## Si5 Sn2 (space group C2/m), Bi at the Si position (Bi_{Si}) (site 2 of 5), 1/30 substitution
DFT (r2SCAN) results
substitution energy: 0.71 eV

## Fe9 Mn7 (space group Pm-3m), Cr at the Fe position (Cr_{Fe}) (next to 8 Fe), 1/18 substitution
SevenNet-l3i5 (machine-learned potential) results
substitution energy: 0.06 eV